Simulation summary

Within PBEsol on HSE06 geometries, the complex formed by O replacing C and Ti replacing Si in 4H-silicon carbide (4H polytype, charge +1, spin 1/2, on the hexagonal site of C and the quasi-cubic site of Si, about Cs symmetry, nucleus: Si with 4 C at 1.85 to 1.91 Å, 3.23 Å from the atom with the most spin, mean of 2 alike) (remark: the isotropic part lacks core polarization) is found to have an isotropic ²⁹Si hyperfine coupling a of -14.1 MHz and an axial ²⁹Si hyperfine coupling b (A∥ = a + 2b) of -0.69 MHz.

The complex formed by a substitutional Pt dopant and a substitutional S dopant in diamond cubic silicon (No. 227) (charge -1, spin 1/2, about Cs symmetry, nucleus: Si with 4 Si at 2.36 to 2.37 Å, 5.96 Å from the atom with the most spin, mean of 2 alike) was studied in HSE06 hybrid DFT (remark: this charge is never the stable one; the isotropic part lacks core polarization), where its isotropic ²⁹Si hyperfine coupling a equals -31.1 MHz and its axial ²⁹Si hyperfine coupling b (A∥ = a + 2b) equals -3.89 MHz.